First-principles data

Within hybrid DFT (HSE06), TaCuSe₂ (space group Pnnm, orthorhombic) is found to have a calculated direct gap Eg^dir of 0.86 eV and a calculated band-gap energy (incl. SOC) of 0.23 eV.